We ran rev-vdW-DF2 on the CH2NH adsorbate on the N/Ti-terminated TiN(100) facet and found that its shortest interfacial N–Ti bond, adsorbate N to surface Ti is 2.16 Å, its internal C-H bond length of the adsorbate is 1.09 Å, its internal C-N bond length of the adsorbate is 1.29 Å and its internal N-H bond length of the adsorbate is 1.03 Å.